Crystal  Space group  System  Theory  Remark  E_form [eV/atom]  observed
Mn3Co3Ge2  Amm2  -  PET-OMat-S (machine-learned potential)  -  -0.08  -
MoW  Cmmm  -  DFT (PBEsol)  doubtful: it includes the strain energy of another functional's geometry  0.01  -
B12P6As3Bi2Sb  Pm  -  DFT (PBEsol)  -  0.05  -
Ta2GaScO8  Cm  -  SevenNet-0 (machine-learned potential)  -  -2.72  -
SnGeSi2O8  P1  -  PW91  doubtful: it includes the strain energy of another functional's geometry  -2.10  -
beta-lithium sulphate  P21/c  -  PBE+D3  doubtful: it includes the strain energy of another functional's geometry  -2.02  formation enthalpy = -1434 kJ/mol (298 K)
TaW2ZrS8  Pmm2  -  DFT-LDA  doubtful: it includes the strain energy of another functional's geometry  -1.12  -
NiIrSi2  Pmm2  -  MACE-MPA-0 (machine-learned potential)  -  -0.48  -
SnHfS2SeTe  -  nanosheet  LAK  doubtful: it includes the strain energy of another functional's geometry  -0.83  -
Mn6ZnGaN2  Fm-3m  -  DFT (PBEsol)  -  -0.37  -
GeC2Si3N8  Pm  -  DFT (r2SCAN)  doubtful  -0.34  -
scandium niobate  Cmc21  -  DFT (r2SCAN)  -  -3.27  -